First-principles data

Within PBEsol with a finer k-mesh on r2SCAN+rVV10 geometries, (111)-oriented polar orthorhombic Hf0.5Zr0.5O2 (space group Pca2_1) between short-circuited (0001)-oriented ruthenium electrodes (6 cation planes thick, ordered alloy, hcp Ru strained to fit the film, abrupt single-domain model, polarization counted from cubic fluorite, polarized from bottom to top, with one added O atom just under cation plane 6 from the bottom (by its place in the cubic fluorite), one per 45 Å², neutral cell) (remark: not checked against measurements; the added atom left the layer that it was put in) is found to have a formation energy of the added O (relative to O2 at 0 K, uncorrected) of -3.04 eV.
the TiN/o-Hf0.5Zr0.5O2/TiN stack in short circuit ((001)-oriented Pca2_1 film, Ti-terminated (111) electrodes) (8 cation planes thick, ordered alloy, rock-salt TiN strained to fit the film, abrupt single-domain model, polarization counted from cubic fluorite, polarized from bottom to top, with one added O atom in the bottom electrode, one per 79 Å², neutral cell) was studied in spin-polarized r2SCAN+rVV10 on geometries relaxed without spin (remark: not checked against measurements; an electrode reconstructed; the defect may be spread over several sites; the film became distorted at an interface), where its formation energy of the added O (relative to O2 at 0 K, uncorrected) equals -4.94 eV.